{"compound": "Na2GaAlO4", "space_group": "I-4", "method": "PBEsol", "Voigt–Reuss–Hill shear modulus [GPa]": 34.77, "polycrystalline Young's modulus (Hill) [GPa]": 90.49, "C11 [GPa]": 155.3, "C12 [GPa]": 46.31, "C13 [GPa]": 67.03}
{"compound": "MnGa12", "space_group": "Im-3", "method": "SevenNet-l3i5 (machine-learned potential)", "Voigt–Reuss–Hill shear modulus [GPa]": 7.13, "polycrystalline Young's modulus (Hill) [GPa]": 20.41, "C11 [GPa]": 57.70, "C12 [GPa]": 45.92, "C44 [GPa]": 8.10, "polycrystalline Poisson's ratio ν (Hill average)": 0.432}